DFT results

RPBE//PBE0-D3(BJ) gives the gas-phase reaction CH3CH2CH2CH2CH3 → CH3CH2CH2 + C2H5 a reaction enthalpy at 298 K of 317.5 kJ/mol.

r2SCAN predicts that an ordered alloy with Sn on 1 of 32 Si sites in Si in Fd-3m (neutral Si31Sn cell of symmetry I-43m, in tension along [111], other stresses relaxed) has a strain energy (at 1% tensile strain) of 1.2 meV/atom, a strain energy (at 2.5% tensile strain) of 7.3 meV/atom, a strain energy (at 5% tensile strain) of 28.5 meV/atom, a strain energy (at 7.5% tensile strain) of 62.0 meV/atom, a strain energy (at 10% tensile strain) of 106.2 meV/atom and a strain energy (at 12.5% tensile strain) of 159.2 meV/atom.

r2SCAN + Boltzmann transport with a constant mean free path predicts that C15 HfNi2 in Fd-3m (r2SCAN structure) (remark: not checked against measurements) has a transverse orbital magnetoresistance Δρ/ρ (averaged over three axes, with field times mean free path at 100 T nm) of 1.3 %, a transverse orbital magnetoresistance Δρ/ρ (averaged over three axes, with field times mean free path at 1000 T nm) of 50 %, a longitudinal orbital magnetoresistance Δρ/ρ (averaged over three axes, with field times mean free path at 100 T nm) of 0.36 % and a longitudinal orbital magnetoresistance Δρ/ρ (averaged over three axes, with field times mean free path at 1000 T nm) of 5.7 %.

r2SCAN+rVV10 gives the reaction BH3(g) → BH2* + H* (dissociative adsorption) at the two atoms of one dimer (bare Ge and bare Ge) on clean Ge(001)-2×1, strained by +1.5% in its plane (2.64 nm² cell) a B-Ge distance at the transition state (a bond that the reaction forms) of 2.02 Å, a H-Ge distance at the transition state (a bond that the reaction forms) of 1.58 Å, a B-H distance at the transition state (a bond that the reaction breaks) of 1.96 Å and a lower bound on the transition state's imaginary frequency of 334 cm-1.

r2SCAN with semicore states predicts that an O atom (bonded to 2 In and 1 Ga at 1.81 to 2.08 Å) in amorphous indium gallium oxide with an atomic In:Ga ratio of 1:5 (defect-free, melt-quenched sample 1) (remark: such values missed their lab check; a learned potential made the glass) has a quadrupole coupling C_Q of ¹⁷O of 4.91 MHz.

r2SCAN+rVV10 predicts that the reaction Si-O + H2O → Si-OH + H-O of one molecule with one Si-O bond in amorphous Si₄₄O₆₆ cell representing SiOₓ at x = 1.5 (single site selected for low ETS, d(Si–O) = 1.64 Å, θ(Si–O–Si) = 141°, attacked Si bonded to 3 O + 1 Si, leaving O to 2 Si) (remark: this method missed its lab check on reaction energies; the glass is a bond-switching model) has a reaction energy (from the free gas and the empty glass, negative if favourable) of -0.16 eV.

r2SCAN+rVV10 predicts that the Wulff shape of monoclinic (P21/c) ZrO2 (with water at a chemical potential of -1.5 eV from a free molecule's energy at 0 K, built from the faces (-101), (-111), (001), (010), (011), (100), (101), (110), (111)) (remark: not checked against measurements) has an area share of the (011) faces of 10 %, an area share of the (110) faces of 9 % and an area share of the (101) faces of 0.0 %.

rev-vdW-DF2//r2SCAN+rVV10 predicts that the reaction Zr* + 4 F* + 3 C2H6(g) → ZrF(C2H5)3(g) + 3 HF(g) at the added Zr atom (originally bonded to 6 F) on β-ZrF₄(100) with one additional formula unit of ZrF₄ (1.54 nm² slab cell) (remark: r2SCAN+rVV10 missed its lab check on which materials etch) has an overall reaction energy per atom removed of 8.79 eV.

PBEsol predicts that P at the Σ5 (001) twist boundary in body-centred cubic Mo (solute coverage of one atom per 0.99 nm²) (remark: the same calculation in r2SCAN missed its lab check) has a segregation energy from a substitutional site in bulk Mo (negative if bound) (most stable site) of -1.51 eV.

a collision-limit estimate on ωB97M-V//PBE0-D3(BJ) predicts that the gas-phase reaction Se(OMe)2 → Se(OMe) + OMe (remark: not checked against measurements) has a log10 of an upper bound on the high-pressure rate constant in s⁻¹ (200 °C) of -6.9, a log10 of an upper bound on the high-pressure rate constant in s⁻¹ (300 °C) of -2.4 and a log10 of an upper bound on the high-pressure rate constant in s⁻¹ (400 °C) of 0.7.

PBEsol ΔSCF on HSE06 geometries predicts that an O atom (bonded to 3 Al at 1.78 to 2.00 Å; 6.4 Å from the defect's centre; 5.0 Å into the amorphous Al2O3 from the interface at the Ga face (0001) of Al0.25Ga0.75N) at an O vacancy (charge +1; spin moment 1 μB; 3.2 Å into the amorphous Al2O3 from the interface at the N face (000-1) of Al0.25Ga0.75N) in a stack of Al₀.₂₅Ga₀.₇₅N(0001)–Al₂O₃ interface structure (remark: atoms' shifts narrowly missed their lab check; one small model of the interface; the glass has partly ordered; the mean of any spin-split line) has a core-level O 1s binding-energy shift (relative to the same atom without the defect) of 0.20 eV.

r2SCAN-D4//ωB97X-D3(BJ) gives the gas-phase dissociative ionization e⁻ + AlMe2(OAc) → AlMe2 + OAc⁺ (rearranged) + 2 e⁻ (remark: not checked against measurements) a thermochemical threshold energy at 0 K of 13.63 eV.

LAK on r2SCAN geometries predicts that an O atom (bonded to 1 In and 3 Zn; 3.03 Å from the defect) at an O vacancy holding two H (charge 0; as two H on metals; the missing O was bonded to 1 In and 3 Zn; nearest metals Zn at 1.9 Å, Zn at 2.1 Å, Zn at 2.2 Å, In at 2.3 Å and Zn at 3.0 Å) in amorphous indium zinc oxide with an atomic In:Zn ratio of 1:3 (remark: such values missed their lab check; a learned potential made the glass) has a quadrupole coupling C_Q of ¹⁷O of -1.64 MHz.

r2SCAN+rVV10 predicts that wurtzite GaN with Lu on 8.33% of the cation sites ((0001) film at +1% biaxial strain, one quasi-random Ga44Lu4N48 cell, single domain) has a clamped-ion piezoelectric constant e33 of -0.82 C/m², an internal-strain part of the piezoelectric constant e33 of 2.03 C/m² and a clamped-ion elastic constant C33 of 417 GPa.

PBEsol gives the band of the bend of NH bonded to two Si (mixed with the antisymmetric Si-N stretch of NH bonded to two Si; 9 modes per cell) on β-Si3N4(0001) with 6.0 F and 6.0 NH per nm² (1.5 nm² per periodic cell) (remark: not checked against measurements; rough, from few k-points) an infrared intensity (per cell, summed over both in-plane directions) of 3100 km/mol.

r2SCAN gives an O atom (bonded to 1 In and 3 Zn; 3.76 Å from the defect) at an O vacancy (charge 0; the missing O was bonded to 1 In, 1 Ga and 2 Zn; nearest metals In at 1.5 Å, Ga at 1.8 Å, Zn at 2.2 Å, Zn at 2.7 Å and Ga at 3.5 Å) in amorphous InGaZnO4 (cooled at 3 K/ps) (remark: not checked against measurements; a learned potential made the glass; includes a lasting rearrangement of the glass; with the core hole its sign may differ) an initial-state O 1s binding-energy shift (relative to its element's mean in the defect-free film) of -0.15 eV and an initial-state O 1s binding-energy shift (relative to the same atom without the defect) of 0.04 eV.

transition-state theory on rev-vdW-DF2//r2SCAN+rVV10 gives the reaction O-[C4H12NSi]* + AlMe2(OiPr) → O-AlMe(OiPr)* + [C4H12NSi]Me (AlMe2(OiPr) = isopropoxodimethylaluminium) at a full inhibitor layer of bis(dimethylamino)dimethylsilane (bound by SiMe2(NMe2)2 + H* → SiC4H12N* + C2H7N; 1.8 per nm²) on a-Al₂O₃ (7.2 OH/nm²) (1.11 nm² supercell, gas pressure 10 Pa) (remark: not checked against measurements; one patch of a glass that a learned potential made; the slab has a lower form; with estimated vibrations) a log10 of the rate constant of the reaction from the adsorbed state in s⁻¹ (250 °C) of -12.4.

HSE06 on r2SCAN+rVV10 geometries predicts that polar orthorhombic (Pca21) Hf₀.₅Zr₀.₅O₂ with Al on 6.25% of the cation sites and compensating vacancies on 1.56% of the O sites ((111) thin film, in-plane biaxial strain +2%, one Hf₁₅Zr₁₅Al₂O₆₃ quasirandom supercell, homogeneous ferroelectric switching along the polar/spacer layer-exchange path) (remark: not checked against measurements; the saddle didn't fully converge; the band's highest image may be no saddle; may be too low, as this method's own top may lie elsewhere; another path to the same state is lower) has a switching barrier of 36.5 meV per formula unit.

PBEsol (partly with r2SCAN force constants) + T-matrix and Boltzmann transport gives a substitutional Hf dopant in carbon (C) in Fd3̄m (charge q = 0, n_def = 1×10²⁰ cm⁻³) (remark: the same calculation in r2SCAN missed its lab check; from a small supercell, whose images affect the defect strongly) a mean phonon-defect scattering rate from the force-constant change alone (4 THz) of 0.47 ns⁻¹, a mean phonon-defect scattering rate from the force-constant change alone (6 THz) of 2.5 ns⁻¹, a mean phonon-defect scattering rate from the force-constant change alone (8 THz) of 8.7 ns⁻¹, a mean phonon-defect scattering rate from the force-constant change alone (12 THz) of 130 ns⁻¹, a mean phonon-defect scattering rate from the force-constant change alone (16 THz) of 190 ns⁻¹ and a mean phonon-defect scattering rate from the force-constant change alone (24 THz) of 130 ns⁻¹.

transition-state theory on optB88-vdW//r2SCAN+rVV10 (no better than guessing on published processes) gives the initial uptake of (cyclopentadienyl)tris(dimethylamido)hafnium after the inhibitor methanesulfonic acid (100 Pa; a layer with a one-molecule gap in each cell wherever it stays) on bare Cu(111) versus amorphous HfO2 with 6.7 OH per nm² (precursor at 10 Pa) (remark: r2SCAN+rVV10 missed its lab check on sticking probabilities; first steps on ideal surfaces, not a film's selectivity; one patch of a glass that a learned potential made; this approach missed its lab check on selectivity; uptake on Cu(111) is rough; uptake on HfO2 may be too low) a log10 of the uptake rate on Cu(111) over that on HfO2 (150 °C) of 15.8 and a log10 of the uptake rate on Cu(111) over that on HfO2 (250 °C) of 13.7.

HSE06 gives Y on Si's site in 4H-SiC in P63mc (4H polytype, charge 0, spin 1/2, on the quasi-cubic site of Si, about Cs symmetry, nucleus: Si with 4 C at 1.87 to 1.89 Å, 4.46 Å from the atom with the most spin, mean of 2 alike) a net spin on the atom (in its Voronoi cell) of 0.011 electrons, a net p spin on the atom (in its PAW sphere) of 0.007 electrons and a net d spin on the atom (in its PAW sphere) of 0.002 electrons.

rev-vdW-DF2 gives the reaction AlH(CH3)Br* → Al(CH3)Br* + H* on Al-terminated Al3Ti(110) (remark: this method puts whole depositions too far uphill) a reaction energy (each species adsorbed separately) of -0.01 eV.

r2SCAN predicts that hydrogen-occupied oxygen vacancy (one H) in a-In-Ga-Zn-O, metal atomic ratio In:Ga:Zn = 1:1:4 (defect charge +1, H lying 2.73 Å from the closest O and bound to Zn at 1.69 and 1.77 Å and to In at 2.34 Å) (remark: a learned potential made the glass; this method's wavenumbers just missed their lab check) has a highest harmonic wavenumber of H of 1373 cm-1 and a Bader charge of H of -0.47 e.

CCSD(T)//ωB97X-D3(BJ) predicts that the loss of CHF₂ from CF₃CH₂CHF₂ to give CF₃CH₂ in the gas phase (parent molecule: 1,1,1,3,3-pentafluoropropane) (remark: not checked against measurements) has a bond dissociation energy at 0 K of 4.07 eV.

r2SCAN+rVV10 predicts that one He atom on free-standing monolayer 1T-HfS2 with one S vacancy in the upper face (at the transition state for passing through) has a largest displacement of an atom of the sheet of 0.27 Å, a deformation energy of the sheet of 0.44 eV and a net spin moment of 0.00 μB.

transition-state theory with Eckart tunneling on PBE0-D3(BJ)//ωB97X-D3(BJ) predicts that the reaction of SiH(CH₃)₃ with HCOOH to form Si(CH₃)₃(OCHO) and H₂ in the gas phase (remark: the same calculation in ωB97M-V missed its lab check on rates) has a log10 of the rate constant in cm³ molecule⁻¹ s⁻¹ (100 °C, high-pressure limit) of -29.4, a log10 of the rate constant in cm³ molecule⁻¹ s⁻¹ (200 °C, high-pressure limit) of -26.3, a log10 of the rate constant in cm³ molecule⁻¹ s⁻¹ (300 °C, high-pressure limit) of -24.2 and a log10 of the rate constant in cm³ molecule⁻¹ s⁻¹ (400 °C, high-pressure limit) of -22.7.

PBEsol on rescaled r2SCAN geometries gives a suspended (100)-oriented film, 4.04 nm in thickness, of iridium (Ir) in Fm3̄m (21 ML thick) (remark: a lower magnetic state may have been missed) a density of states at the Fermi level of 0.927 states/(eV atom).

PBE0-D3(BJ) gives gaseous GeF3 a dipole moment of 2.11 D, a HOMO energy of -8.82 eV, a calculated HOMO-LUMO gap of 3.75 eV, a zero-point energy of 16.8 kJ/mol, a standard entropy at 298 K of 300 J/(mol K) and a harmonic wavenumber of the strongest infrared band of 719 cm-1.

r2SCAN gives Ti-substituted Pca2₁ HfO₂, 18.8% of cation sites (at zero stress, one Hf₂₆Ti₆O₆₄ SQS realization, spatially uniform switching, roles of polar and spacer layers exchanged) (remark: the same calculation in r2SCAN+rVV10 missed its lab check; real films switch at far lower fields) an intrinsic coercive field from the path's steepest slope (forward) of 14.1 MV/cm and an intrinsic coercive field from the path's steepest slope (backward) of 16.0 MV/cm.

LAK on r2SCAN geometries predicts that an O atom (bonded to 3 In and 1 Zn; 3.88 Å from the defect) at interstitial H (charge -1; as H on metal; nearest metals In at 1.8 Å, Zn at 2.3 Å, In at 2.8 Å, Zn at 3.0 Å and Zn at 3.1 Å) in a-In–Ga–Zn–O with cation ratio In:Ga:Zn = 4:2:3 (remark: such values missed their lab check; a learned potential made the glass; usually not the lowest form at this charge) has a quadrupole coupling C_Q of ¹⁷O of -1.83 MHz.

ωB97M-V//ωB97X-D3(BJ) gives the gas-phase dissociative electron attachment e⁻ + InMe2F → InMeF⁻ + CH3 (remark: not checked against measurements) a thermochemical threshold energy at 0 K of 0.79 eV.

r2SCAN ΔSCF on r2SCAN+rVV10 geometries gives a Hf atom (in Cl3H3HfO4Ta; bonded to 2 O and 3 Cl, and to O of the surface) of the adsorbed product of the step Ta-O-H* + HfCl4 → Ta-O-HfCl3* + HCl (earlier: TaCl5 binds at O-H and loses Cl as HCl, then H2O replaces the grafted group's Cl with OH, releasing HCl (four times)) on α-cristobalite SiO₂(101) slab with single (Q3) silanols at a coverage of 4.9 nm⁻² (adsorbed at a surface density of 0.61 × 10¹⁴ per cm²) (remark: its lab check passed, but had no case like this; its calibration, in a metal, may not carry over; the product may have lower forms; less sure for a transition metal in a compound) a core-level Hf 4f7/2 binding energy (from the vacuum level of the adsorbate-free surface, calibrated to one measured line) of 22.89 eV.